Calculated properties

[r2SCAN+rVV10] ordered Hf0.5Zr0.5 (P4/mmm): elongation of the equilibrium morphology = 1.01, Wulff shape flatness = 1, surface energy weighted by Wulff facet area fractions = 1.92 J/m^2, energy of formation of a 5 nm nanocrystal = 0.419 eV atom⁻¹, sphericity of the Wulff shape = 0.97, area fraction of {001} facets in the Wulff shape = 12.9 %
[r2SCAN+rVV10] Fe7Co2 (P-3m1): elongation of the equilibrium morphology = 1.02, Wulff shape flatness = 1, surface energy weighted by Wulff facet area fractions = 3.03 J/m^2, energy of formation of a 5 nm nanocrystal = 0.156 eV atom⁻¹, sphericity of the Wulff shape = 0.97
[r²SCAN] CaNbN2 (R-3m): elongation of the equilibrium morphology = 1.07, Wulff shape flatness = 1, dominant facet family's share of the equilibrium crystal shape (ECS) area = 100 %, surface energy weighted by Wulff facet area fractions = 0.88 J/m^2, energy of formation of a 5 nm nanocrystal = -1.277 eV atom⁻¹, sphericity of the Wulff shape = 0.81
[r²SCAN] LiHfS2 (R3m): elongation of the equilibrium morphology = 1, Wulff shape flatness = 1.45, dominant facet family's share of the equilibrium crystal shape (ECS) area = 46 %, surface energy weighted by Wulff facet area fractions = 0.52 J/m^2, energy of formation of a 5 nm nanocrystal = -1.571 eV atom⁻¹, sphericity of the Wulff shape = 0.87